{"formula": "metathesis reaction AlH(CH3)2 + SiH2I2 → Al(CH3)2I + SiH3I in the gas phase", "xc": "PW6B95-D3(BJ)//ωB97X-D3(BJ)", "remark": "not checked against measurements", "298 K activation enthalpy for the singlet channel measured from the separated-reactant asymptote [kJ/mol]": -15.6}
{"formula": "zinc impurity at the (10-11)[1-210] symmetric tilt boundary in hexagonal close-packed ruthenium", "case": "solute swapped for a Ru atom 2.3 Å from the plane of the boundary, one per 0.66 nm² of boundary area", "xc": "r2SCAN", "remark": "this method missed its lab check", "solute segregation energy, referenced to a substitutional site in bulk Ru (negative values favour segregation) [eV]": -0.22}
{"formula": "monoclinic HfO2", "sg": "P2_1/c", "case": "Sc(Hf)–H(i) pair, total magnetic moment 1 μB for q = -1 and 0 μB for q = -2", "xc": "DD-r2SCAN", "remark": "one charge is never the lowest (negative U); the pair isn't bound at some charges", "mass-weighted displacement ΔQ between charge states -1 and -2 [amu^½ Å]": 4.43, "maximum atomic displacement between charge states -1 and -2 [Å]": 0.92}
{"formula": "α-Al2O3", "case": "C(O)–Mg(Al) pair, charge +1, C1 symmetry, local vibrational mode: the only one", "xc": "r2SCAN", "remark": "its lab check passed, but had no case like this; may lie within the host's longitudinal optical band", "harm. freq. [1/cm]": 907, "harmonic vibrational wavenumber after ¹²C → ¹³C isotopic substitution of the defect's C [1/cm]": 888}
{"formula": "substitutional molybdenum on an tantalum site in a-TaN", "case": "site average", "xc": "r2SCAN", "remark": "a learned potential made the glass", "net Bader charge of Mo [e]": 1.16, "Bader volume of Mo [Å3]": 13.2, "atomic magnetic moment of Mo [μ_B]": 0.0, "shortest interatomic distance from Mo [Å]": 2.06}
{"formula": "SiCl4 + AlH3 → SiHCl3 + AlH2Cl ligand-exchange transition state in the gas phase", "case": "singlet PES, step 1/2", "xc": "ωB97X-D3(BJ)", "d(Al–Cl) for the bond formed by the reaction [Å]": 2.42, "Al-Cl Mayer bond order (bond formed by the reaction)": 0.42}
{"formula": "reaction of WF6 with SiHCl3 to form W(SiCl3)F5 and HF in the gas phase", "xc": "ωB97X-D3(BJ)", "length of the new tungsten–silicon bond in the first reaction product [Å]": 2.57, "Mayer bond order (MBO) of the newly formed W–Si bond in the first product": 0.87, "Hirshfeld charge q(W) in the first product [e]": 0.82, "length of the newly formed H–F bond in the second product [Å]": 0.93, "Mayer bond order of the new H-F bond in the second product": 0.97}
{"formula": "the reaction CCN* → C2* + N* on Al-terminated Al3Ta(110)", "xc": "optB88-vdW//rev-vdW-DF2", "remark": "the same calculation in rev-vdW-DF2 missed its lab check", "activation energy from the adsorbed reactant [eV]": 1.41}
{"formula": "N on O's site in amorphous In-Ga-Zn oxide (In:Ga:Zn = 2:2:1)", "case": "at an O site originally bonded to Ga at 1.79 Å, In at 2.10 Å, In at 2.12 Å", "xc": "HSE06", "remark": "a learned potential made the glass; not checked against measurements, and a related check on crystals missed; the RPA puts such levels lower in energy; one site in one model", "(1+/1−) thermodynamic transition level below the conduction band edge [eV]": 1.11}
{"formula": "the reaction Mo(NH)(OH)* → Mo(H2O)N* on Mo/N-terminated β-Mo2N(001)", "xc": "r2SCAN+rVV10//rev-vdW-DF2", "remark": "the same calculation in rev-vdW-DF2 missed its lab check", "activation energy from the adsorbed reactant [eV]": 2.42}
{"formula": "N_O defect in a-In-Zn-O (In/Zn = 2/1)", "case": "O site, originally CN = 4 with r(O–In) = 2.07, 2.15, 2.23, 2.52 Å", "xc": "HSE06", "remark": "a learned potential made the glass; not checked against measurements, and a related check on crystals missed; one site in one model", "(1+/1−) thermodynamic transition level above the valence band edge [eV]": 1.81}
{"formula": "amorphous In-Ga-Zn oxide (In:Ga:Zn = 2:1:1)", "case": "O atom (bonded to 3 In and 1 Ga at 1.91 to 2.40 Å), defect-free, quenched sample 1", "xc": "r2SCAN", "remark": "such values missed their lab check; a learned potential made the glass", "electric quadrupole coupling constant C_Q of the O-17 nucleus [MHz]": 2.87, "quadrupolar asymmetry": 0.30}
{"formula": "β-Si3N4", "sg": "P63/m", "case": "Ti on Si's site next to a vacancy of N, charge 0, spin 1/2, on the N site with 3 Si at a mean 1.73 Å, about Cs symmetry, nucleus: N with 3 Si at 1.73 to 1.75 Å, 3.51 Å from the atom with the most spin, mean of 2 alike", "xc": "r2SCAN on HSE06 geometries", "remark": "in a test radical the isotropic part was over 25% off the all-electron value", "a_iso(¹⁴N) [MHz]": 6.83, "b(¹⁴N) in A∥ = a + 2b [MHz]": 1.23}
{"formula": "Mg-doped m-HfO2 (P21/c), 9.38 cat% Mg, with 4.69% compensating O vacancies", "case": "stress-free, Hf29Mg3O61 SQS supercell, one configuration", "xc": "r2SCAN+rVV10", "Mg effective coordination number": 5.7, "mean bond length of magnesium atoms [Å]": 2.107, "Hf effective coordination number": 6.5, "mean bond length of hafnium atoms [Å]": 2.115, "O effective coordination number": 3.4, "mean bond length of oxygen atoms [Å]": 2.116}
{"formula": "Ag", "sg": "Fm-3m", "case": "Ta on Ag's site", "xc": "PBEsol", "remark": "this method missed its lab check", "Ω_rel [Å3]": 1.0, "dE_f/dε for biaxial strain in the (111) plane, tension positive [meV/%]": -8, "strain derivative of the defect formation energy under uniaxial tension along [100] [meV/%]": -1}
{"formula": "SiClOC(CH3)(CHC(CH3)(O))* → acac* + SiCl* on Ni/Si-terminated NiSi(111)", "case": "acac: acetylacetonate", "xc": "harmonic transition-state theory on RPBE//rev-vdW-DF2", "remark": "the barrier may be too low, as DFT didn't follow the whole path", "200 °C forward rate constant, log10(k/s⁻¹)": 9.6, "300 °C forward rate constant, log10(k/s⁻¹)": 10.4, "400 °C forward rate constant, log10(k/s⁻¹)": 11.0, "log10 of the site-normalized backward rate constant in s⁻¹ at unit coverages, 300 °C": 3.5}